DFT results

aqueous-phase complex formation equilibrium [Ga(H₂O)₆]³⁺ + C₆H₅O⁻ ⇄ [Ga(C₆H₅O)(H₂O)₅]²⁺ + H₂O, ligand, in any protonation state: phenolate by ωB97M-V/SMD//B3LYP-D4 with 12 explicit outer waters (remark: this method missed its lab check; the method's mean absolute error on like measurements is 1.8 log units) => log10 of the binding constant at 25 °C 5.5, standard Gibbs energy of reaction at 25 °C -31.2 kJ/mol
3C-SiC (F-43m), Gd on C's site by HSE06 (remark: a less sure level; a charge may not be stable; not checked against measurements; 4f levels left out) => transition level above valence band (+4/+3) 0.23 eV, transition level below conduction band (+4/+3) 2.00 eV
amorphous In-Ga-Zn oxide (In:Ga:Zn = 2:1:1), O atom (bonded to 2 In and 2 Zn; 2.89 Å from the defect) at interstitial H (charge -1; as a hydroxyl; nearest metals Zn at 2.4 Å, Zn at 2.5 Å, In at 2.6 Å, In at 2.8 Å and In at 3.0 Å) by r2SCAN (remark: not checked against measurements; a learned potential made the glass; metals trap two of the electrons, and in HSE06 such forms are almost never as stable as charge +1; without the cell's charged background, about 0.2 eV higher per unit of positive charge; with the core hole its sign may differ) => initial-state O 1s binding-energy shift (relative to its element's mean in the defect-free film) -0.10 eV, initial-state O 1s binding-energy shift (relative to the same atom without the defect) -0.22 eV
wurtzite Al0.67Sc0.33N with Mg on 2.08% of the cation sites and O on 2.08% of the anion sites, stress-free, one quasi-random Al31Sc16MgN47O cell, single domain by r2SCAN (remark: not checked against measurements) => elastic constant C11 308 GPa, elastic constant C12 147 GPa, elastic constant C13 131 GPa, elastic constant C33 203 GPa, elastic constant C44 102 GPa
GaN(0001), with OH on three in four of the top Ga atoms and H2O on the rest, reaction O-H* + Hf(NMe2)4 → O-Hf(NMe2)3* + HNMe2 (first ligand exchange), 1.05 nm² surface cell by rev-vdW-DF2//r2SCAN+rVV10 (remark: not checked against measurements; includes a rearrangement after desorption; other bonds change too; the polar slab has an unscreened field) => desorption energy of the gaseous product -0.63 eV
amorphous SiOₓ with x = 1.75 (modelled as Si40O70), reaction Si-O + NH3 → Si-NH2 + H-O of one molecule with one Si-O bond, at one 1.63 Å bond picked as typical, with the attacked Si bonded to 3 O and 1 Si, and the leaving O to 2 Si at an angle of 147° to the bond by r2SCAN on r2SCAN+rVV10 geometries (remark: the same calculation in r2SCAN+rVV10 missed its lab check on reaction energies; the glass is a bond-switching model; other bonds change too; the attacked bond doesn't fully break) => reaction energy (from the free gas and the empty glass, negative if favourable) 1.32 eV
third transition state in the aqueous cleavage of the Si-Si bond of SiH(GeH3)2-SiH3 (a cluster model of SiGe) by OH⁻, 3 further explicit waters, etchant at 1 mol/L, associative path; at this point: H transfer by B3LYP-D4/C-PCM => Si-Si distance (bond to the leaving group) 4.045 Å, magnitude of the imaginary frequency 792 cm-1
low-density amorphous InGaZnO₄ (4.75 g/cm³), Ga atom (bonded to 4 O; 3.05 Å from the defect) at interstitial H (charge -1; as a hydroxyl; nearest metals Ga at 2.3 Å, In at 2.6 Å, Zn at 3.0 Å, Ga at 3.1 Å and In at 3.1 Å) by r2SCAN (remark: not checked against measurements; a learned potential made the glass; metals trap two of the electrons, and in HSE06 such forms are almost never as stable as charge +1; without the cell's charged background, about 0.2 eV higher per unit of positive charge; with the core hole its sign may differ) => initial-state Ga 1s binding-energy shift (relative to its element's mean in the defect-free film) -0.11 eV, initial-state Ga 1s binding-energy shift (relative to the same atom without the defect) -0.40 eV
HBr + W(O)₂(OH)(OW(O)₂(OH)) → W(O)₂Br(OH) + W(O)₂(OH)₂ (in water), 1 M undissociated species in pure water, implicit solvent only by ωB97M-V/C-PCM//B3LYP-D4 (remark: checked against only a few measurements) => Gibbs energy of reaction at 25 °C -12.6 kJ/mol
rhombohedral PZT 50/50 (R3m), Ru atom occupying a Ti lattice site by HSE06 (remark: a charge may not be stable; the carriers may be the host's own) => lowest stable charge -4 e
CH₃CH(CH₃)CH(CH₃)CH₃ on the (0001) surface of ruthenium by rev-vdW-DF2 => longest C-C bond length within the adsorbate 1.54 Å, C-H bond length within the adsorbate 1.14 Å
bixbyite indium(III) oxide, N–Si complex (N_{O}–Si_{In}), charge 0, C1 symmetry, local vibrational mode: the highest of 7 found about its light atoms, shared by the defect's Si and N by PBEsol at r2SCAN's lattice (remark: its lab check passed, but had no case like this; the structure may be metastable in r2SCAN) => harmonic wavenumber 842 cm-1